{"compound": "ZrIn₂Se₃", "space_group": "P2₁/m", "system": "(001) surface", "method": "r2SCAN+rVV10", "surface formation energy [J/m²]": 0.27}
{"compound": "Hf₅Si₃", "space_group": "P6₃/mcm", "method": "r2SCAN", "elongation of the Wulff shape": 1, "flatness of the equilibrium crystal habit": 1.14, "area fraction of the dominant facet family in the Wulff shape [%]": 33, "⟨γ⟩_Wulff [J/m²]": 2.12, "formation energy of a 5 nm nanoparticle [eV per atom]": -0.484, "equilibrium morphology sphericity": 0.96}
{"compound": "Ba₂P₂TeO₉", "space_group": "P-1", "method": "r2SCAN", "modulus of rigidity [GPa]": 27, "elastic modulus (E) [GPa]": 68}
{"compound": "Ga₂Au₃Ba", "space_group": "Pnma", "method": "r2SCAN", "cell volume per atom [Å3/atom]": 22.0}